CH3CHOH adsorbed on Mo(110) precovered with 2.3 (EtCp) per nm², 1.75 nm² cell | optB88-vdW//rev-vdW-DF2 (remark: the same calculation in rev-vdW-DF2 missed its lab check on clean surfaces; the clean surface's cell may differ in width) | E_ads − E_ads(clean surface), positive if weaker: 0.22 eV
hydroxylated (0001) slab of hexagonal La₂O₃ (OH coverage: 10.0 nm⁻²), surface O atom (bonded to 2 H and 2 La; donating 2 H bonds to O; 0.3 Å above the adsorbate-free surface's top heavy atom) beside reacted HCl (split into Cl (on La) and H (on O)), coverage 0.83 per nm² | r²SCAN+rVV10 (remark: one of several forms of this termination; the surface is metastable, as it has a lower form; other products may be lower) | shortest O–H bond: 0.98 Å | distance from O to its farthest bonded H neighbor: 1.02 Å | shortest O–La bond: 2.60 Å | distance from O to its farthest bonded La neighbor: 3.05 Å | closest H···O contact among donated hydrogen bonds: 1.55 Å
OH-terminated bixbyite In₂O₃(111) with a bridging OH density of 3.4 nm⁻², surface In atom (bonded to 6 O; 1.7 Å below the adsorbate-free surface's top heavy atom) beside reacted HCl (split into Cl (on In) and H (on O)), coverage 0.56 per nm² | r²SCAN ΔSCF on r²SCAN+rVV10 geometries (remark: its lab check passed, but had no case like this; other products may be lower) | In 3d5/2 binding energy shift relative to the substrate peak: 0.39 eV | initial-state contribution to the In 3d5/2 core-level shift relative to the substrate peak: 0.28 eV | core-hole screening contribution to the In 3d5/2 BE shift relative to the substrate signal: 0.11 eV
amorphous In-Ga-Zn oxide (In:Ga:Zn = 2:3:1), O atom (bonded to 1 In, 2 Ga and 1 Zn; 2.75 Å from the defect) at an O vacancy holding one H (charge -1; as H on metal; the missing O was bonded to 2 In, 1 Ga and 1 Zn; nearest metals In at 2.1 Å, Zn at 2.1 Å, Ga at 2.3 Å, In at 2.9 Å and Ga at 3.4 Å) | HSE06 on r²SCAN geometries (remark: such values missed their lab check; a learned potential made the glass; it may ionize in a larger cell; metals trap two of the electrons, and in HSE06 such forms are almost never as stable as charge +1) | ¹⁷O QCC (C_Q): 1.55 MHz
Ga₂O₃ in the amorphous state, H atom (neighbours Ga at 1.63 Å (which has 4 O), Ga at 1.78 Å (4 O); nearest O at 2.38 and 2.41 Å) at interstitial H (charge -1; as H on metal; nearest metals Ga at 1.6 Å, Ga at 1.8 Å, Ga at 2.8 Å, Ga at 2.9 Å and Ga at 3.0 Å) | HSE06 on r²SCAN geometries (remark: such values missed their lab check, which had only other elements; a learned potential made the glass; usually not the lowest form at this charge) | C_Q(²H): 0.072 MHz | quadrupole asymmetry parameter η: 0.37
gas-phase dissociative electron attachment e⁻ + MnCp(CO)2(NCMe) → MnCp(CO)(NCMe)⁻ (rearranged) + CO, NCMe: acetonitrile | B2GP-PLYP-D3(BJ)//ωB97X-D3(BJ) (remark: not checked against measurements; the double hybrid and the other functionals disagree; a ground state's spin is unsure) | Eth (thermochemical, 0 K): 2.36 eV
isolated slab with 8 metal-atom layers built from bulk ferroelectric Pca21 Hf₀.₅Zr₀.₅O₂ in the (011) orientation, polar axis c, Hf and Zr in alternate planes, with 1 × (Cl⁻ added on the positive face and H⁺ added on the negative face) per 37 Å² cell | one-shot HSE06 on r²SCAN+rVV10 orbitals and geometries (remark: not checked against measurements; the bare film is only metastable; sensitive to the arrangement of H) | IE shift vs. bare film (from bulk Ev, avg. of both faces): 1.22 eV
otherwise H-passivated Si(001)-2×1 surface, reaction SiH2I2(g) → SiH2I* + I* (dissociative adsorption) at neighbouring atoms of two dimers in one row (bare Si and bare Si), 2.36 nm² cell | r²SCAN+rVV10 (remark: this method missed its lab check on barriers; a barrierless path may exist) | barrier height referenced to the adsorbed state: 0.02 eV | saddle-point energy relative to the separated reactants: -0.48 eV | energy barrier of the reverse step: 2.34 eV | energetic span of the reaction path (largest rise from any state to a later one): 0.02 eV